DFT results

crystal & symmetry & case & method & remark & result \\
\hline
TaV4Si & Cmmm, no. 65 & - & r2SCAN & - & electronic density of states near the Fermi level (within about 0.4 eV) 0.970 states/eV per atom; E_mix (ref. V5Si and Ta5Si, both Cmmm) 70.11 meV per atom \\
L12 TaRh3 & Pm-3m, no. 221 & Mo atom occupying a Rh lattice site, 1/24 substitution & optB88-vdW & - & electronic density of states near the Fermi level (within about 0.4 eV) 0.650 states/eV per atom \\
Hf3Nb3TiC7 & Cm, no. 8 & neutral missing C atom (site 4 of 7), 42-site supercell & r2SCAN & - & electronic density of states near the Fermi level (within about 0.4 eV) 0.254 states/eV per atom \\
Hf2NbPd9 & P4/mmm, no. 123 & Zr atom occupying a Hf lattice site, 1/4 substitution & HSEsol & - & electronic density of states near the Fermi level (within about 0.4 eV) 0.560 states/eV per atom \\
Zr5Mo & P4/mmm, no. 123 & Ta atom occupying a Zr lattice site (next to 4 Mo and 9 Zr), 1/20 substitution & SG4 & - & electronic density of states near the Fermi level (within about 0.4 eV) 1.478 states/eV per atom \\
trigonal Ti2C & R-3m, no. 166 & P atom occupying a C lattice site, 1/12 substitution & PBEsol & doubtful: it relaxed to a cell whose proportions differ from the given one's by over 8% & electronic density of states near the Fermi level (within about 0.4 eV) 0.648 states/eV per atom \\
La2Ir4RhGe3 & P-4m2, no. 115 & neutral La on the Ir site (site 3 of 3), 30-site supercell & SCAN+rVV10 & - & electronic density of states near the Fermi level (within about 0.4 eV) 0.536 states/eV per atom \\
Sr3Ga2Al2 & C2/m, no. 12 & Tl atom occupying an Al lattice site, 1/8 substitution & r2SCAN+rVV10 & - & electronic density of states near the Fermi level (within about 0.4 eV) 0.548 states/eV per atom \\
MgPt9Al2 & P4/mmm & neutral Pt vacancy (site 1 of 4), 48-atom cell & r2SCAN & - & electronic density of states near the Fermi level (within about 0.4 eV) 0.636 states/eV per atom \\
Mg2Pt5Cu & I4/mmm, no. 139 & neutral missing Mg atom, 32-site supercell & HSE06 & - & electronic density of states near the Fermi level (within about 0.4 eV) 0.420 states/eV per atom \\
AgTaS3 & Cmcm & Mg substituting for Ag, 1 in 6 & optB88-vdW & - & electronic density of states near the Fermi level (within about 0.4 eV) 0.152 states/eV per atom \\
B2 NiAl & - & - & GAM & - & electronic density of states near the Fermi level (within about 0.4 eV) 0.472 states/eV per atom \\
Mn2RhSe4 & P1 & - & LDA & - & electronic density of states near the Fermi level (within about 0.4 eV) 0.526 states/eV per atom; degree of spin polarisation around EF -20.37 %; largest atomic spin magnetic moment 3.828 μ_B \\
HfNb2C3 & P-3m1, no. 164 & W atom occupying a Nb lattice site, 1/8 substitution & LDA & - & electronic density of states near the Fermi level (within about 0.4 eV) 0.321 states/eV per atom \\
YTaN2 & R-3m, no. 166 & Lu atom occupying an Y lattice site, 1/7 substitution & HSE06 & - & electronic density of states near the Fermi level (within about 0.4 eV) 0.273 states/eV per atom \\
GeSi3C3Sn & Pm, no. 6 & - & PBEsol & - & electronic density of states near the Fermi level (within about 0.4 eV) 0.127 states/eV per atom \\
Nb2Mo2S7Se & P3m1 & - & vdW-DF & - & electronic density of states near the Fermi level (within about 0.4 eV) 0.374 states/eV per atom \\
TiIrCuAl6 & P4mm & neutral Al vacancy (next to 6 Al, 2 Cu and 2 Ir), 36-atom cell & MVS & - & electronic density of states near the Fermi level (within about 0.4 eV) 0.387 states/eV per atom \\
HfZr6C2N5 & Imm2 & B substituting for N (site 4 of 5), 1 in 10 & r2SCAN & - & electronic density of states near the Fermi level (within about 0.4 eV) 0.260 states/eV per atom \\
Hf4InN3 & P63/mmc, no. 194 & P atom occupying a N lattice site (site 2 of 2), 1/18 substitution & r2SCAN & - & electronic density of states near the Fermi level (within about 0.4 eV) 0.236 states/eV per atom \\
Sn6GeSi5 & Pm, no. 6 & Ga atom occupying a Si lattice site (site 3 of 5), 1/10 substitution & PBEsol & - & electronic density of states near the Fermi level (within about 0.4 eV) 0.163 states/eV per atom \\
Ti3MnFe2 & P4/mmm & - & PBEsol & - & electronic density of states near the Fermi level (within about 0.4 eV) 0.649 states/eV per atom; degree of spin polarisation around EF -18.16 %; largest atomic spin magnetic moment 0.506 μ_B \\
Sc4Ru3Co & I4/mmm, no. 139 & neutral interstitial C atom, 32-site supercell & PBEsol & doubtful & electronic density of states near the Fermi level (within about 0.4 eV) 0.724 states/eV per atom \\
ZrTi2Ni9 & C2/m, no. 12 & Mo atom occupying a Ti lattice site, 1/6 substitution & SG4 & - & electronic density of states near the Fermi level (within about 0.4 eV) 0.460 states/eV per atom \\
Y5Ir2Ga & Fmmm, no. 69 & Hf atom occupying an Y lattice site (3-fold site), 1/20 substitution & r2SCAN & - & electronic density of states near the Fermi level (within about 0.4 eV) 0.878 states/eV per atom \\
TiSn2PtSe8 & P2/m, no. 10 & neutral missing Se atom (next to 2 Sn and 1 Ti), 24-site supercell & rev-vdW-DF2 & - & electronic density of states near the Fermi level (within about 0.4 eV) 0.243 states/eV per atom \\
HfTiV2Ge2 & I4mm & - & HSE06 & - & electronic density of states near the Fermi level (within about 0.4 eV) 0.421 states/eV per atom \\
La3PtSi3 & P-1, no. 2 & neutral interstitial Kr atom, 28-site supercell & PBEsol & - & electronic density of states near the Fermi level (within about 0.4 eV) 0.629 states/eV per atom \\
Sc5Pt4Zn & P4/mmm, no. 123 & Au atom occupying a Pt lattice site (next to 5 Pt, 8 Sc and 1 Zn), 1/16 substitution & rMS-RPBEl & - & electronic density of states near the Fermi level (within about 0.4 eV) 0.577 states/eV per atom \\
CoCuAl & P21/m & - & rMS-RPBEl & - & electronic density of states near the Fermi level (within about 0.4 eV) 0.511 states/eV per atom; degree of spin polarisation around EF -45.08 %; largest atomic spin magnetic moment 1.631 μ_B \\
MgTiNi4 & F-43m, no. 216 & neutral missing Mg atom, 24-site supercell & MS2 & - & electronic density of states near the Fermi level (within about 0.4 eV) 0.829 states/eV per atom \\
InGaSb2 & C222, no. 21 & - & vdW-DF-cx & - & electronic density of states near the Fermi level (within about 0.4 eV) 0.396 states/eV per atom \\